Simulation summary

Within LDA, C4H8N2O2Se (P-1, #2) (+1.5% uniaxial deformation along [010]) is found to have a computed E_g^dir of 2.494 eV.
Ga3Al2P2Sb3 (I-4m2, #119) was studied in PBEsol, where its volume per atom equals 25.1 Å3/atom.
Within SevenNet-0 (machine-learned potential), Mg2HgBeTe4 (P3m1, #156) is found to have a ΔE_f of -0.53 eV/atom.
Within GAM, CdHg2S2Se (R3m, #160) (biaxial ε_∥ = -1.5%, (0001) plane) is found to have a volume per atom of 28.7 Å3/atom.
Within r2SCAN+rVV10, CoNi3GeSi3 (Pm) is found to have a density of states N(E) averaged over approximately E_F ± 0.2 eV of 0.262 states/eV per atom.
Within PBEsol, Rh5Ni (P4/mmm) is found to have a density of states N(E) averaged over approximately E_F ± 0.2 eV of 1.465 states/eV per atom.
Within rev-vdW-DF2, PbBrCl (Cmmm, #65) (fixed CaBrCl cell) (remark: without LO-TO splitting) is found to have a highest-frequency Γ mode without LO–TO splitting of 298 cm^-1.
Within SCAN+rVV10, Co3Ag2Cu (C2/m, #12) (remark: doubtful: it includes the strain energy of another functional's geometry) is found to have a ΔE_f of 0.25 eV/atom.
Within HSE06, K2MgCl2I2 (I4/mmm, #139) (P = 1 GPa) is found to have a volume strain ε_V of -4.875 %.
Within PBEsol, CdBi2S4 (C2/m, #12) is found to have a ΔE_f of -0.47 eV/atom.
Sr3Pb3N2Bi2 (P-3m1, #164) (P = 1 GPa) was studied in r2SCAN, where its volume strain ε_V equals -2.728 %.
Au7Cu (I4/mmm, #139) was studied in SevenNet-l3i5 (machine-learned potential), where its Voigt–Reuss–Hill shear modulus equals 14.69 GPa, its E_VRH equals 42.55 GPa, its elastic stiffness coefficient c11 equals 155.7 GPa, its elastic stiffness coefficient c12 equals 130.9 GPa, its elastic stiffness coefficient c13 equals 127.4 GPa and its elastic stiffness coefficient c33 equals 151.2 GPa.
Within PBEsol, UAu2Sn (R-3m, #166) is found to have a unit-cell parameter a of 4.915 Å, a length of lattice vector c of 12.00 Å, a theoretical density of 14.89 g/cm³ and a ⟨d_NN⟩ of 2.992 Å.
Within SCAN, Ir5CuAl4 (P4/mmm, #123) (biaxial ε_∥ = -1.5%, (001) plane) is found to have a density of states N(E) averaged over approximately E_F ± 0.2 eV of 0.264 states/eV per atom.
BaGa2Se4 (Cccm) was studied in DD-r2SCANH, where its computed band gap equals 3.24 eV.
Within SevenNet-0 (machine-learned potential), Hf4MoSi3 (I4/mcm, #140) is found to have a volume per atom of 17.3 Å3/atom.
Within PBEsol, B11 TiAu (P4/nmm) (+0.8% uniaxial strain along [001]) is found to have a density of states N(E) averaged over approximately E_F ± 0.2 eV of 0.509 states/eV per atom, a Fermi velocity averaged over the Fermi surface of 4.046 10⁵ m/s, a strain energy per atom of 0.395 meV per atom and a uniaxial normal stress (compression negative) of 0.927 GPa.
NbGaF3 (Pm-3m) was studied in LDA, where its volume per atom equals 14.3 Å3/atom.
Within r2SCANh, Mo3WSe8 (Pm, #6) (remark: doubtful: it includes the strain energy of another functional's geometry) is found to have a total energy with respect to the R3m-ordered phase of 0.750 meV per atom.
Within MACE-MPA-0 (machine-learned potential), Fe3Ni2 (R-3m, #166) is found to have a volume per atom of 11.7 Å3/atom.
HfCr4Ga3 (P4/mmm, #123) was studied in r2SCAN, where its total magnetic moment per atom equals 1.33 μB/atom.
ReWCr10 (P-1, #2) (biaxial ε_∥ = +2%, (001) plane) was studied in PBEsol, where its volume per atom equals 12.2 Å3/atom.
Within HSE06, K2Se5 (C2/m) is found to have a volume per atom of 29.7 Å3/atom.
Within PET-MAD-S 1.6+D3(BJ) (machine-learned potential), CBrN (Imm2, #44) is found to have a volume per atom of 24.0 Å3/atom.